First-principles data

| compound | symmetry | case | method | remark | result |
|---|---|---|---|---|---|
| elpasolite Rb2NaYF6 | - | - | r2SCAN meta-GGA | - | magnetization M 0.0 μB per atom |
| magnesium manganese boride Mg4MnB10 | #191 | - | r2SCAN meta-GGA | the magnetic order is undecided | maximum local magnetic moment 3.12 μB; saturation magnetic polarisation Js 0.00 T; magnitude of the spin polarization at the Fermi level 0.00 %; energy advantage of parallel spin alignment over the best alternative arrangement -3 meV per magnetic atom |
| iridium indium boride Ir2InB2 | #139 | - | r2SCAN meta-GGA | - | shear modulus 73 GPa; Young's modulus E 194.4 GPa |
| Cu8Ag | I4/mmm | - | r2SCAN meta-GGA | - | shear modulus 50 GPa; Young's modulus E 135 GPa |
| alpha-Ba2P2O7 | - | - | r2SCAN meta-GGA | - | formation energy -3.0 eV/atom |
| MgSeO4 | #62 | - | HSE06 hybrid DFT | - | calculated minimum direct band gap 5.72 eV |
| intermetallic MnRu2Al3 | #123 | - | r2SCAN meta-GGA | - | formation energy -0.6 eV/atom |
| calcium rhodium boride CaRh3B2 | #191 | (11-21) facet | r2SCAN meta-GGA | - | E_vac − EF 3.6 eV |
| strontium nickel niobium oxide Sr3NiNb2O9 | #164 | - | r2SCAN meta-GGA | - | magnetization M 0.0 μB per atom |
| hafnium telluride Hf3Te4 | #176 | - | r2SCAN meta-GGA | - | average volume per atom 29 Å³/atom |
| (210) antiperovskite Sr3BiN surface | - | - | r2SCAN meta-GGA | - | E_surf 0.8 J/m² |
| (101) SiTeS surface | #12 | - | r2SCAN meta-GGA | - | E_vac − E_VBM 5.8 eV |
| CuGa3As2Te2 | P-4m2 | - | HSE06+D3 | - | calculated minimum direct band gap 1.08 eV; calculated fundamental gap including spin–orbit effects 0.91 eV; crystal density 5.84 g/cm³; decomposition energy ΔEd (compound minus competing phases) 16 meV/atom |
| (101) intermetallic PtIn surface | #12 | - | r2SCAN meta-GGA | - | E_surf 1.2 J/m² |
| (0001) hexagonal Fe3Ge surface | - | - | r2SCAN meta-GGA | - | E_surf 1.6 J/m² |
| aluminum vanadium oxide AlV2O4 | #227 | (110) facet | r2SCAN meta-GGA | - | E_surf 1.9 J/m² |